[HSE06 ΔSCF on r2SCAN+rVV10 geometries] hydroxylated α-Al2O3(0001) surface with 15.3 bridging OH groups per nm², Ti atom (in Cl3Ti; bonded to 3 Cl, and to 3 O of the surface) of the adsorbed product of the step O-H* + TiCl4 → O-TiCl3* + HCl, surface coverage 0.73 nm⁻² (remark: not checked against measurements; the product may have lower forms; less sure, as electrons probably drifted into a level that the hole pulls down; less sure for a transition metal in a compound): ΔBE(Ti 2p3/2) vs. gas-phase TiCl4 (reference Ti bonded to 4 Cl) = -2.76 eV
[r2SCAN+rVV10 + harmonic transition-state theory on rescaled r2SCAN geometries and vibrations] TaN (P-62m), interstitial Cl (Cl_i) diffusion, at rest Cl takes a site of N and pushes that atom out, in the slowest direction, nearly isotropic (remark: not checked against measurements; the small cell strains the interstitial, raising its energy; the small cell strains the saddle, raising its energy; one saddle of the network is mostly a move of host atoms, with an assumed prefactor; a lower path may have been missed; most of the impurity would be trapped at vacancies, so a measured diffusivity would be lower): log10 diffusivity (m²/s, T = 100 °C) = -63.6, log10 diffusivity (m²/s, T = 400 °C) = -38.0, log10 diffusivity (m²/s, T = 800 °C) = -26.2, activation energy for diffusion from the Arrhenius slope at 400 °C = 4.24 eV, log₁₀[D₀/(m² s⁻¹)] at 400 °C = -6.2
[r2SCAN-D4//ωB97X-D3(BJ)] gas-phase CO⁺ formation via e⁻ + SnCl2(CO) → SnCl2 + CO⁺ + 2e⁻ (remark: not checked against measurements): thermodynamic energy threshold E_thr at 0 K = 14.03 eV
[scalar-relativistic PBE0] an isolated pair of neutral Cl and Y atoms, lowest electronic state found, classical scattering by the repulsive part of the potential, by centre-of-mass energy (remark: not checked against measurements): transport cross-section σtr at E = 100 eV = 4.17 Å², transport cross-section σtr at E = 300 eV = 2.46 Å², transport cross-section σtr at E = 1000 eV = 1.18 Å², transport cross-section σtr at E = 3000 eV = 0.567 Å²
[ωB97M-V/SMD//B3LYP-D4] the aqueous cleavage of the Si-Si bond of SiH2(OH)-Si(SiH3)2GeH3 (a cluster model of SiGe) by HF2⁻, 3 further explicit waters, etchant at 1 mol/L, associative path (remark: this method missed its lab check): Gibbs free energy of the reactant complex relative to the separated reactants at 25 °C = 20.9 kJ mol⁻¹, relative Gibbs energy of intermediate 1 (adduct, 25 °C, separated reactants = 0) = 60.1 kJ mol⁻¹, Gibbs energy of the second transition state relative to the separated reactants (Si-F forms, Si-O breaks and H transfer, 25 °C) = 73.3 kJ/mol, G_rel of intermediate 2 (adduct, 25 °C, reference: reactants at infinite separation) = 16.6 kJ mol⁻¹, Gibbs energy of the third transition state relative to the separated reactants (Si-Si breaks and H transfer, 25 °C) = 49.9 kJ/mol, Gibbs free energy of intermediate 3 (bond cleaved, new group on the central atom) relative to the separated reactants at 25 °C = 17.2 kJ mol⁻¹
[HSE06] Ga- and F-doped o-Hf0.5Zr0.5O2 (Pca2₁), Ga on 6.25% of cation sites and F on 3.12% of anion sites, mechanically free, single Hf15Zr15Ga2O62F2 SQS, monodomain, long axis as 1, polarization as 3, sign of P taken from the fluorite reference (remark: not checked against measurements): elastic stiffness constant C11 = 303 GPa, elastic stiffness constant C22 = 391 GPa, elastic stiffness constant C33 = 399 GPa, elastic stiffness constant C23 = 129 GPa, elastic stiffness constant C13 = 86 GPa, elastic stiffness constant C12 = 111 GPa
[B3LYP-D4/C-PCM] first transition state in the aqueous cleavage of the Zn-O bond of Zn(OH)(H2O)2-OSn(OH)3 (a cluster model of an oxide of In, Ga, Zn or Sn, such as IGZO or ITO) by F⁻, 3 further explicit waters, etchant at 1 mol/L, a path on which the metal first binds the new group; at this point: Zn-F forms: Zn–O_LG distance (LG: leaving group) = 2.010 Å, modulus of the imaginary frequency ωi = 80 1/cm, length of the forming Zn–F bond = 2.628 Å, entering group–reaction centre–leaving group angle = 68 degrees
[r2SCAN on HSE06 geometries] diamond cubic Si (Fd-3m), substitutional Ag atom (Ag_Si), charge -2, spin 1/2, about C1 symmetry, nucleus: Si with 3 Si at 2.31 to 2.36 Å and 1 Ag at 2.40 Å, 3.79 Å from the atom with the most spin: net unpaired spin inside the atomic Voronoi polyhedron = 0.138 electrons
[ωB97X-D3(BJ)] transition state of the gas-phase reaction Hf(CH3O)(MeCp)2(CH3) + Si(NH2)4 → Hf(NHSi(NH2)3)(CH3O)(MeCp)2 + CH4, singlet path; second reactant: a molecular model of an amino group; surface modeled: silicon nitride: length of the forming H–C bond = 1.44 Å, Mayer bond order of the developing hydrogen–carbon bond = 0.45
[rev-vdW-DF2//r2SCAN+rVV10] clean Mo(110) surface, reaction Mo(cht)(CO)3 → Mo(cht)(CO)2* + CO* (Mo(cht)(CO)3 = tricarbonyl(cycloheptatriene)molybdenum) at a full inhibitor layer of acetylacetone (enol) (bound by Hacac → C5H7O2* + ½ H2; 3.3 per nm²), 1.54 nm² supercell (remark: not checked against measurements; from a constrained structure, not a true saddle): ΔE‡ relative to the separated reactants = 3.32 eV, activation barrier relative to the adsorbed state = 3.90 eV, shift of the transition-state energy by the inhibitor, inhibited less uninhibited surface, each at its best site = 8.26 eV
[LDA] ZrO2 in the polar orthorhombic phase (space group Pca2_1, No. 29) with uncompensated V_O on 3.12% of O sites, (111) film, biaxial misfit strain +2%, Zr32O62 computational cell, one domain, axis 1 longest, P defined relative to fluorite and pointing along axis 3 (remark: not checked against measurements): substrate-clamped piezoelectric constant d33,f in the out-of-plane direction = -0.53 pm/V
[PBEsol] amorphous Si3N4 with 4.3 NH2/nm² and 4.3 NH/nm², band of the bend of NH bonded to two Si (the 3rd highest in wavenumber of 3 such; one mode per cell), cell area 1.2 nm² (remark: not checked against measurements; one small patch, and a learned potential made the glass; rough, from few k-points): integrated IR absorption intensity per cell, summed over both in-plane polarisations = 150 km/mol